Calculated properties

[DFT-r2SCAN] complex of one oxygen vacancy and 2 fluorine atoms near the m-HfO2(001)/a-SiO2 interface, located in the monoclinic-phase HfO2, 0.8 Å off interface #2 (remark: one site in one model; not checked against measurements): binding energy (positive if bound) relative to 2 separate atoms of interstitial F 3.4 Å into the monoclinic HfO2 (Fermi level at the CBM of monoclinic HfO2) = 3.13 eV
[HSE06-D3(BJ)//r2SCAN+rVV10] α-cristobalite SiO2 (101) slab, Si-CH3 coverage 4.9 nm⁻², etch step (*O)3Si(CH3) + HF(g) + H2O(g) → (*O)2SiF(CH3) + *OH + H2O(g) (HF breaking the Si-O back bond, with H2O as the proton's relay), 1.63 nm² surface cell (remark: not checked against measurements): co-adsorption energy of both molecules before reaction (negative if bound) = -0.84 eV, reaction energy (from the separated reactants to the separated products) = 0.62 eV, reaction energy (from the separated reactants to the separated products, at the best site found) = -0.35 eV, reaction energy (from the separated reactants to the adsorbed products, before desorption) = 0.47 eV
[r2SCAN+rVV10//rev-vdW-DF2] dissociation of adsorbed CCCCC into adsorbed CCC and C2 on Al/Cu-terminated η2-CuAl(001) (axis setting b < c < a) (remark: not checked against measurements): reaction energy (each species adsorbed separately) = 0.95 eV
[ωB97M-V/SMD//B3LYP-D4] the aqueous cleavage of the Si-H bond of Si(SiH3)2F-H (a cluster model of silicon) by acid hydrolysis with H3O⁺, 3 further explicit waters, etchant at 1 mol/L, associative path (remark: this method missed its lab check; the change with temperature is unreliable; probably too high, as the hydronium must stay beside the bond): Gibbs energy barrier at 80 °C (largest rise from the reactants or any minimum reached first) = 119.4 kJ/mol, log10 of the Eyring rate per bond in s⁻¹ (80 °C, 1 mol/L of etchant) = -4.8, Gibbs energy barrier at 160 °C (largest rise from the reactants or any minimum reached first) = 134.3 kJ/mol, log10 of the Eyring rate per bond in s⁻¹ (160 °C, 1 mol/L of etchant) = -3.2
[rev-vdW-DF2] CH2CHNCH2 adsorbed on the Al-terminated NiAl(100) surface (remark: this method missed its lab check on binding energies): harmonic free energy of adsorption at 10 Pa (200 °C) = -1.94 eV, harmonic free energy of adsorption at 10 Pa (300 °C) = -1.64 eV, harmonic free energy of adsorption at 10 Pa (400 °C) = -1.35 eV
[HSE06 on r2SCAN geometries] low-density a-InGaZnO4 (ρ = 4.75 g/cm³), In atom (neighbours O at 2.03, 2.08, 2.09 and 2.13 Å; nearest metal Zn at 3.26 Å; 5.42 Å from the defect) at an O vacancy holding one H (charge 0; as H on metal; the missing O was bonded to 2 In, 1 Ga and 1 Zn; nearest metals In at 1.9 Å, In at 2.5 Å, Zn at 2.6 Å, Ga at 2.9 Å and Zn at 3.4 Å) (remark: a learned potential made the glass; it may ionize in a larger cell; this form is never the stable one in HSE06): net s spin on the atom (in its PAW sphere) = 0.004 electrons, net p spin on the atom (in its PAW sphere) = 0.001 electrons, net d spin on the atom (in its PAW sphere) = 0.000 electrons
[r2SCAN+rVV10] amorphous organosilicate dielectric (SiCOH) containing one -CH3 group per silicon atom (simulated as Si22C22O33H66), reaction Si-CH3 + CH3OH → Si-OCH3 + CH4 of one molecule with one Si-CH3 bond, a single typical 1.84 Å bond between the attacked Si (bound to 3 O, 1 C) and the leaving C (bound to 3 H, 1 Si, angles to the bond 110°, 111°, 112°) (remark: this method missed its lab check on reaction energies; the glass is a bond-switching model): free energy of reaction (each gas at 1 bar, with the by-product removed to the gas, 25 °C) = -1.12 eV, free energy of reaction (each gas at 1 bar, with the by-product removed to the gas, 400 °C) = -1.00 eV, free energy of reaction (each gas at 1 bar, with the by-product removed to the gas, 900 °C) = -0.84 eV
[HISS] cubic indium(III) oxide, calcium dopant on an indium site, In site, CN = 6 (O), d_avg = 2.18 Å, M = 1 μB (q = 0), 0 μB (q = -1) (remark: the same atoms are lower as another defect; from an extrapolated curve; such values missed their lab check): relaxation energy (charge 0, from the geometry of charge -1) = 1.16 eV, Huang Rhys factor (charge 0, from the geometry of charge -1) = 40
[r2SCAN + transition-state theory with a kT/h prefactor] a regular Zn-O bond near the interface of amorphous Al2O3 on ZnO(11-20), 0.1 Å into the ZnO from interface 1, total charge 0, reaction: Zn-O + H2 → Zn-H + H-O (remark: one path at one site in one model; the reactants have a lower arrangement; not checked against measurements): log10 of the zero-point-corrected forward rate per second (at 125 °C) = 10.7, log10 of the zero-point-corrected forward rate per second (at 400 °C) = 11.8
[r2SCAN+rVV10] Mo(110)/w-Al0.67Sc0.33N(0001)/Mo(110) capacitor in short circuit, 8 cation planes thick, ordered alloy with zigzag chains of the rarer cation, bcc Mo strained to fit the film, abrupt single-domain model, with Nb in place of the metal of the electrode's first plane at its top interface, polarized away from the top interface, at the interface that the polarization points away from (remark: not checked against measurements): distance from the film's outermost cations to the electrode's first plane = 2.61 Å, buckling of the electrode's first plane = 0.43 Å, Bader charge of the nearer half of the electrode = 4.71 e/nm², mean Bader charge of the film's outermost N = -2.11 e, greatest height of the film's N beyond its outermost cations = 0.85 Å
[PBEsol + Landauer transport] Mn at the Σ13 (510) symmetric tilt boundary with a [001] tilt axis in bcc molybdenum, substitutional (Mo replaced), solute loading 3.95 atoms per nm² (remark: the same calculation in r2SCAN missed its lab check on pure metals' clean boundaries; the functionals differ widely on the added resistance; what a magnetic solute adds depends strongly on the functional; the functionals differ on the solute's moment; may not be converged; its magnetic state is unsure): specific resistance added to the clean boundary's = 0.067 fΩ m², specific resistance = 0.627 fΩ m², mean electron reflection probability = 44.4 %, Landauer conductance per area = 0.7076 ×10¹⁵ S/m²
[ωB97M-V with measured sublimation enthalpies and rev-vdW-DF2's formation energy of the solid] reaction Cu(hfac)(cod)(g) + 3/2 [Al(N(CH3)2)3]2(g) + 7/2 H2(g) → CuAl2(s) + Al(N(CH3)2)2(hfac)(g) + cod(g) + 7 HN(CH3)2(g), cod: 1,5-cyclooctadiene, hfac: hexafluoroacetylacetonate (remark: this method missed its lab check): reaction enthalpy at 298 K = 3.16 eV
[DFT-PBEsol] PbTiO3 (perovskite), (110) film at -2% biaxial strain, space group Pm, pseudocubic axes a ≤ b, single domain at 0 K and fixed strain (remark: the same calculation in r2SCAN+rVV10 missed its lab check; the cell is polar, so this may be a frozen ferroelectric's response; r2SCAN+rVV10 missed a lab check of how strain shifts anatase's soft mode): polarization induced by 1 MV/cm (normal to the film, in the softer sense) = 7.37 μC/cm², energy density stored at 1 MV/cm (normal to the film, in the softer sense) = 3.92 J/cm³
[DFT-r2SCAN] an N vacancy with added 2 F near the interface of pseudomorphic Al0.25Ga0.75N on GaN(0001), 1.6 Å into the GaN from interface 1, the Ga face, (0001), of GaN against Al0.25Ga0.75N (remark: one site in one model; not checked against measurements): binding energy (positive if bound) relative to 2 separate atoms of interstitial F 5.1 Å into the GaN (Fermi level at the VBM of GaN) = 9.48 eV, binding energy (positive if bound) relative to 2 separate atoms of interstitial F 5.1 Å into the GaN (Fermi level at mid-gap of GaN) = 7.12 eV, binding energy (positive if bound) relative to 2 separate atoms of interstitial F 5.1 Å into the GaN (Fermi level at the CBM of GaN) = 4.76 eV
[DLPNO-CCSD(T)/CBS//B3LYP-D4 plus ωB97M-V/SMD solvation] Si–Si bond breaking in SiH3–SiH3 by the F⁻ ion in aqueous medium, a molecular cluster model of silicon, plus 6 explicit H2O, etchant conc. 1 M, proceeding associatively (remark: this method missed its lab check): Gibbs energy of the reactant complex relative to the separated reactants (25 °C) = 19.6 kJ/mol, Gibbs energy of the first transition state relative to the separated reactants (Si-F forms, 25 °C) = 66.7 kJ/mol, Gibbs energy of the first intermediate relative to the separated reactants (adduct, 25 °C) = 58.5 kJ/mol, Gibbs energy of the second intermediate relative to the separated reactants (with the bond broken and a new group on the center, 25 °C) = 85.4 kJ/mol, Gibbs energy of the third intermediate relative to the separated reactants (with the bond broken and a new group on the center, 25 °C) = 86.5 kJ/mol, Gibbs energy of the product complex relative to the separated reactants (25 °C) = -39.7 kJ/mol
[DFT-r2SCAN] zinc-blende CdTe in F-43m, P on Te's site next to interstitial H, charge 0, C3v symmetry (remark: the structure may be metastable in r2SCAN): bond length H-P (at the defect, 64-site cell, one k-point) = 1.426 Å, net spin moment = 0 μB
[DFT-PBEsol] strontium fluoride in No. 225, fluorite lattice, pulled along [110], free to deform laterally and in shear (remark: not checked against measurements; in r2SCAN an instability sets in before the peak): engineering tensile strain at the peak stress = 25 %
[one-shot HSE06 on r2SCAN+rVV10 orbitals and geometries] a free-standing (-111) film of 3 cation layers cut from monoclinic (P21/c) Hf0.5Zr0.5O2, Hf and Zr in alternate planes, with 4 × (O replaced by 2 F) on each face per 44 Å² cell (remark: not checked against measurements; the k-mesh can miss a band edge): ionisation energy (face with the higher vacuum level) = 10.60 eV, ionisation energy (face with the lower vacuum level) = 10.56 eV, electron affinity (face with the higher vacuum level) = 4.37 eV, electron affinity (face with the lower vacuum level) = 4.33 eV
[HSE06 on r2SCAN+rVV10 geometries] a free-standing (001) film of 6 cation layers cut from tetragonal (P42/nmc) ZrO2, indexed on a 3.6 × 3.6 × 5.2 Å cell, 2×1 cell, bare (remark: not checked against measurements; it may have no barrier to the lower form; only metastable): surface energy (mean of both faces) = 1.27 J/m², energy relative to the bulk monoclinic (P21/c) phase = 437.5 meV per cation, magnitude of the difference between its faces' vacuum levels = 0.00 eV
[HSE06 (partly with r2SCAN force constants) + T-matrix and Boltzmann transport] cubic zinc(II) selenide, Zn vacancy, charge state -2, free-carrier scattering neglected, defect concentration 1 × 10²⁰ cm⁻³, T = 300 K, RTA (remark: the same calculation in r2SCAN missed its lab check on dopants that give free carriers; the defect's scattering is probably a little low; a lower structure may have been missed; this charge state may not be the stable one): phonon frequency (below which 50% of the heat is carried) = 1.1 THz, phonon mean free path (below which 50% of the heat is carried) = 130 nm
[transition-state theory on PBEsol] a single Al adatom on Al(111) with Cr in a quarter of its top layer (remark: not checked against measurements; the added element's arrangement is assumed; the prefactor is assumed, and may be tenfold off): rate per path of exchange with a surface atom (25 °C) = 1.4e+08 s⁻¹, rate per path of exchange with a surface atom (100 °C) = 8e+08 s⁻¹, rate per path of exchange with a surface atom (250 °C) = 6e+09 s⁻¹, rate per path of exchange with a surface atom (400 °C) = 1.8e+10 s⁻¹
[r2SCAN with a full core hole] amorphous mixed oxide of indium, gallium and zinc in the atomic proportions 4:1:1, random O atom, without defects (remark: such values missed their lab check; a learned potential made the glass): centroid of the O K-edge absorption (over 528 to 548 eV, with 1 eV broadening, calibrated to ZnO's measured peak, mean over the 3 sites where it's bonded to 2 In and 2 Zn) = 538.36 eV, centroid of the O K-edge absorption (over 528 to 548 eV, with 1 eV broadening, calibrated to ZnO's measured peak, mean over the 6 sites where it's bonded to 3 In) = 538.09 eV, centroid of the O K-edge absorption (over 528 to 548 eV, with 1 eV broadening, calibrated to ZnO's measured peak, mean over the 4 sites where it's bonded to 3 In and 1 Ga) = 538.49 eV, centroid of the O K-edge absorption (over 528 to 548 eV, with 1 eV broadening, calibrated to ZnO's measured peak, mean over the 12 sites where it's bonded to 3 In and 1 Zn) = 538.25 eV, centroid of the O K-edge absorption (over 528 to 548 eV, with 1 eV broadening, calibrated to ZnO's measured peak, mean over the 8 sites where it's bonded to 4 In) = 538.12 eV, centroid of the O K-edge absorption (over 528 to 548 eV, with 1 eV broadening, calibrated to ZnO's measured peak, mean over the 3 sites where it's bonded to 1 In, 1 Ga and 1 Zn) = 538.66 eV
[HSE06 on r2SCAN+rVV10 geometries] layered hexagonal phase of AlN containing zinc at 8.33% and titanium at 8.33% of the cation sites, constrained to stay flat, -3% biaxial strain relative to the wurtzite phase's (0001) plane, one Al40Zn4Ti4N48 SQS cell (remark: not checked against measurements): highest filled level relative to the wurtzite film's (aligned at the anions) = 1.02 eV, lowest empty level relative to the wurtzite film's (aligned at the anions) = 0.57 eV
[rev-vdW-DF2] 4H-SiC(0001), with one OH on each top Si atom, band of the antisymmetric C-H stretch of CH3 bonded to N (the lower in wavenumber of 2 such; 7 modes per cell) at the reacting site after the step O-H* + Hf(NMe2)4 → O-Hf(NMe2)3* + HNMe2, 1.0 nm² cell (remark: not checked against measurements; an idealized termination; the product may have lower forms): infrared intensity (per cell, field normal to the surface) = 65 km/mol
[DFT-r2SCAN] Ga2O3 in the amorphous phase, O atom (bonded to 3 Ga; 1.84 Å from the defect) at an O vacancy holding two H (charge +2; as one H on metal and a hydroxyl; the missing O was bonded to 3 Ga; nearest metals Ga at 1.9 Å, Ga at 2.3 Å, Ga at 2.5 Å, Ga at 2.7 Å and Ga at 2.9 Å) (remark: such values missed their lab check; a learned potential made the glass): quadrupole coupling C_Q of ¹⁷O = 4.27 MHz, field-gradient asymmetry η = 0.19
[LC-ωPBE-D3(BJ)/SMD//B3LYP-D4] Si–Si bond cleavage in the silicon cluster model SiF3-SiF3 by HF in water, plus 3 explicit H2O, etchant conc. 1 M, proceeding associatively (remark: this method missed its lab check): Gibbs energy of the reactant complex relative to the separated reactants (25 °C) = 1.9 kJ/mol, Gibbs energy of the first transition state relative to the separated reactants (Si-F forms and H transfer, 25 °C) = 4.5 kJ/mol, Gibbs energy of the first intermediate relative to the separated reactants (adduct, 25 °C) = -32.0 kJ/mol, Gibbs energy of the second intermediate relative to the separated reactants (with the bond broken and a new group on the center, 25 °C) = 34.9 kJ/mol, Gibbs energy of the product complex relative to the separated reactants (25 °C) = -123.1 kJ/mol
[DFT-r2SCAN] tantalum trialuminide in No. 139, TiAl3-type (D022) structure, pulled in tension along [100] under a constant hydrostatic tension of 2 GPa, other stresses allowed to relax, stress and strain zeroed at the hydrostatic state: strain enthalpy (at 1% tensile strain) = 1.1 meV/atom, strain enthalpy (at 2.5% tensile strain) = 6.7 meV/atom, strain enthalpy (at 5% tensile strain) = 26.0 meV/atom, strain enthalpy (at 7.5% tensile strain) = 56.9 meV/atom, strain enthalpy (at 10% tensile strain) = 97.2 meV/atom, strain enthalpy (at 12.5% tensile strain) = 144.9 meV/atom
[HSE06 on r2SCAN geometries] amorphous In-Zn oxide (In:Zn = 1:5), O atom (bonded to 1 In and 3 Zn; 2.87 Å from the defect) at an O vacancy holding one H (charge +1; as H on metal; the missing O was bonded to 2 In and 1 Zn; nearest metals Zn at 2.0 Å, In at 2.1 Å, In at 2.5 Å, Zn at 2.8 Å and Zn at 3.2 Å) (remark: such values missed their lab check; a learned potential made the glass): quadrupole coupling C_Q of ¹⁷O = -2.26 MHz
[DFT-r2SCAN] aluminum arsenide in No. 216, (111) biaxial tension, equal in-plane strains, zero out-of-plane normal stress: volume change (at 24% biaxial strain) = 42.0 %, volume change (at 26% biaxial strain) = 45.8 %
[DFT-PBEsol] otherwise H-covered Si0.25Ge0.75(001)-2×1, band of the wag of BH2 bonded to two Si (one mode per cell) at the reacting site after the step B2H6(g) → BH3* + BH3(g) (at the two atoms of one dimer (bare Si and bare Si)), 2.5 nm² cell (remark: the product may have lower forms): harmonic wavenumber = 732 cm-1
[RPBE//r2SCAN+rVV10] TiN(111) where the next N layer is entirely NH, reaction N-H* + Ta(NMe2)5 → N-Ta(NMe2)4* + HNMe2 (first ligand exchange), 0.93 nm² surface cell (remark: r2SCAN+rVV10 missed its lab check on barriers; crowded by its periodic images; includes a rearrangement after desorption; the path was followed in a higher electronic state): overall barrier (largest rise from any state to a later one, desorption included) = 4.45 eV
[B3LYP-D4/C-PCM with no outer waters] WO2(C2H3O2)2(OH)(H2O)⁻ (aq), distorted octahedral, singlet, ligand bound by 2 carboxyl O; ligand, in any protonation state: acetate: shortest bond length from W to the ligand's carboxyl O = 2.045 Å, longest bond length from W to the ligand's carboxyl O = 2.191 Å, bond length from W to oxo = 1.741 Å, bond length from W to hydroxide = 1.910 Å, bond length from W to water = 2.384 Å